With ωB97M-V//ωB97X-D3(BJ), we obtain for gaseous Zn(acac) (name: (acetylacetonato)zinc) a contribution of zinc 4s atomic orbitals to the molecular orbital that loses an electron on vertical ionization of 70 %, a contribution of oxygen 2p atomic orbitals to the molecular orbital that loses an electron on vertical ionization of 10 %, a contribution of oxygen 2s atomic orbitals to the molecular orbital that loses an electron on vertical ionization of 4 %, a proportion of the orbital losing an electron on vertical ionization that is not described by the free atoms' occupied shells of 14 % and a √⟨r²⟩ of the orbital emptied upon vertical ionization of 1.7 angstrom.

Calculations on gaseous Zn(iBu) (name: isobutylzinc) with ωB97M-V//ωB97X-D3(BJ) yield a contribution of zinc 4s atomic orbitals to the molecular orbital that loses an electron on vertical ionization of 47 %, a contribution of carbon 2p atomic orbitals to the molecular orbital that loses an electron on vertical ionization of 30 %, a contribution of carbon 2s atomic orbitals to the molecular orbital that loses an electron on vertical ionization of 5 %, a proportion of the orbital losing an electron on vertical ionization that is not described by the free atoms' occupied shells of 13 % and a √⟨r²⟩ of the orbital emptied upon vertical ionization of 2.0 angstrom.